First-principles data

DFT-r2SCAN gives Si_As (site 2 of 2) in In6PAs2Sb3 (P3m1, no. 156) (sublattice concentration 1/6) a computed energy gap between occupied and unoccupied states of 0.000 eV. DFT-HSE06 gives P_O (next to 1 Ni and 2 W) in monoclinic nickel tungstate (sublattice concentration 1/16) (remark: not the ground state) a computed energy gap between occupied and unoccupied states of 1.191 eV, a net μ_spin per cell of 7 Bohr magnetons and a maximum local spin moment of 1.740 Bohr magnetons. DFT-r2SCAN gives Ga_Al in Ta3Al2C (P4132, no. 213) (sublattice concentration 1/8) a computed energy gap between occupied and unoccupied states of 0.000 eV. DFT-r2SCAN predicts that neutral Al_Sb (next to 1 Al and 3 Ga) in Ga5AlAs3Sb3 (P3m1, no. 156) (48-atom simulation cell) has a computed energy gap between occupied and unoccupied states of 0.000 eV. TM predicts that Pb_In in In2Bi2Se5 (P-3m1, no. 164) (sublattice concentration 1/14) has a computed energy gap between occupied and unoccupied states of 0.000 eV. B3PW91 gives Li_Zn (site 3 of 3) in ordered Mg0.25Zn0.75S0.75Te0.25 (Pm, no. 6) (16.7% Li-doped) a computed energy gap between occupied and unoccupied states of 0.000 eV. DFT-PBEsol gives neutral V_Ge (4-fold site) in Fe2Ge3 (P-4c2, no. 116) (40-atom simulation cell) a computed energy gap between occupied and unoccupied states of 0.000 eV. r2SCAN-L predicts that stannite-type Cu2HgSnTe4 has a computed energy gap between occupied and unoccupied states of 0.000 eV. DFT-r2SCAN gives B_Ga (site 5 of 5) in Ga5AlAsSb5 (Pm, no. 6) (sublattice concentration 1/20) a computed energy gap between occupied and unoccupied states of 0.000 eV. DFT-PBEsol gives Fe_Pd in SrZrPdTe3 (P21/m, no. 11) (sublattice concentration 1/4) (remark: doubtful: the moment doesn't fit the electron count, so bands are partly filled on this k-mesh) a computed energy gap between occupied and unoccupied states of 0.000 eV. DFT-r2SCAN gives N substituting for O in Cs4RhO4 (C2/m) (1 in 16) a computed energy gap between occupied and unoccupied states of 0.481 eV. B3PW91 gives copper mercury iodide (P-42m, no. 111) a computed energy gap between occupied and unoccupied states of 1.702 eV. r2SCAN+rVV10 predicts that MnPt3O6 (Cmmm) (remark: not the ground state) has a computed energy gap between occupied and unoccupied states of 0.132 eV. DFT-HSE06 predicts that neutral F_i in potassium hexafluoroiridate(IV) (P-3m1, no. 164) (27-atom simulation cell) has a computed energy gap between occupied and unoccupied states of 2.167 eV, a net μ_spin per cell of 2 Bohr magnetons and a maximum local spin moment of 0.622 Bohr magnetons. DSH gives neutral V_F in LiRaFeF6 (P312, no. 149) (27-atom simulation cell) a computed energy gap between occupied and unoccupied states of 5.238 eV, a net μ_spin per cell of 14 Bohr magnetons and a maximum local spin moment of 4.477 Bohr magnetons. HSE06+D3(BJ) predicts that I_Cl (site 2 of 2) in Cu2SnCl6 (R3, no. 146) (sublattice concentration 1/24) has a computed energy gap between occupied and unoccupied states of 2.275 eV. DFT-r2SCAN predicts that a neutral Y vacancy (6-fold site) in Y2SSe2 (Cmcm) (30-atom cell) has a computed energy gap between occupied and unoccupied states of 0.000 eV. r2SCAN+rVV10 gives a neutral F vacancy in LiSrCuF6 (P312) (27-atom cell) a computed energy gap between occupied and unoccupied states of 0.392 eV. DFT-PBEsol gives SnGeSi4 (I-4m2, no. 119) a computed energy gap between occupied and unoccupied states of 0.187 eV and a computed width of the largest electronic gap close to EF of 0.250 eV. DFT-HSE06 gives LaGaSbBi (P21, no. 4) a computed energy gap between occupied and unoccupied states of 0.000 eV. MS-B86bl predicts that Br_Se in W3Se2Te4 (P-6m2, no. 187) (sublattice concentration 1/8) has a computed energy gap between occupied and unoccupied states of 0.000 eV. DFT-PBEsol gives Sb_N in indium nitride (sublattice concentration 1/18) a computed energy gap between occupied and unoccupied states of 0.000 eV. DFT (LDA) predicts that neutral V_O in K2FeO6I (Fm-3m, no. 225) (40-atom simulation cell) (remark: not the ground state; doubtful: the moment doesn't fit the electron count, so bands are partly filled on this k-mesh) has a computed energy gap between occupied and unoccupied states of 0.000 eV. DFT-PBEsol predicts that ordered Sn0.125Ge0.75Si0.125 (I-4, no. 82) has a computed energy gap between occupied and unoccupied states of 0.000 eV. DFT-HSE06 predicts that a neutral In vacancy (site 1 of 3) in In3GaS4 (Pm) (32-atom cell) has a computed energy gap between occupied and unoccupied states of 0.968 eV, a net μ_spin per cell of 1 Bohr magnetons and a maximum local spin moment of 0.414 Bohr magnetons. DFT-HSE06 predicts that Hf-site vanadium in hafnium pentatelluride (Cmcm, no. 63) (sublattice concentration 1/6) (remark: doubtful: the moment doesn't fit the electron count, so bands are partly filled on this k-mesh) has a computed energy gap between occupied and unoccupied states of 0.000 eV, a net μ_spin per cell of 1.25 Bohr magnetons and a maximum local spin moment of 2.010 Bohr magnetons. DFT-HSE06 gives neutral V_P (site 5 of 6) in Al7P6As (R3m, no. 160) (56-atom simulation cell) a computed energy gap between occupied and unoccupied states of 0.000 eV. DFT-HSE06 gives Cd substituting for Bi (site 1 of 3) in AgBi3S5 (C2/m) (1 in 18) (remark: doubtful: a missing or small moment may come from starting with too little spin, or none) a computed energy gap between occupied and unoccupied states of 0.000 eV. DFT-PBEsol gives neutral V_Ga (site 3 of 3) in Ga3Al3AsSb5 (Pm, no. 6) (24-atom simulation cell) a computed energy gap between occupied and unoccupied states of 0.000 eV. r2SCAN+rVV10 predicts that In substituting for Si (site 1 of 3) in Zr2Co12Si7 (P-6) (1 in 14) (remark: doubtful: the moment doesn't fit the electron count, so bands are partly filled on this k-mesh) has a computed energy gap between occupied and unoccupied states of 0.000 eV. TM predicts that B20 CoSi (P213) has a computed energy gap between occupied and unoccupied states of 0.000 eV. DFT-r2SCAN gives Sn_P (next to 2 Nb and 4 Ta) in ordered Ta0.5Nb0.5As0.5P0.5 (P1, no. 1) (sublattice concentration 1/12) a computed energy gap between occupied and unoccupied states of 0.000 eV.